Calculated properties

Within DFT-HSE06, the Ca–Li complex (Ca_Ga–Li_i) in hexagonal gallium mononitride (charge +1, spin 1/2, about Cs symmetry, nucleus: Ca with 5 N at 2.17 to 2.88 Å and 1 Li at 2.47 Å, part of the defect, 2.17 Å from the atom with the most spin) (remark: the isotropic part lacks core polarization) is found to have a principal ⁴³Ca hyperfine value (smallest in size) of -11.3 MHz, a principal ⁴³Ca hyperfine value (middle in size) of -11.4 MHz and a principal ⁴³Ca hyperfine value (largest in size) of -37.7 MHz.
Within DFT-HSE06, the Ca–vacancy complex (Ca_Ga–V_O) in β-gallium sesquioxide (C2/m, No. 12) (charge +2, spin 1/2, on the Ga site with 4 O at a mean 1.84 Å and the O site with 3 Ga at a mean 1.91 Å, about C1 symmetry, nucleus: Ca with 5 O at 2.10 to 2.71 Å, part of the defect, 2.34 Å from the atom with the most spin) (remark: the isotropic part lacks core polarization) is found to have a principal ⁴³Ca hyperfine value (smallest in size) of 2.76 MHz, a principal ⁴³Ca hyperfine value (middle in size) of 3.20 MHz and a principal ⁴³Ca hyperfine value (largest in size) of 3.26 MHz.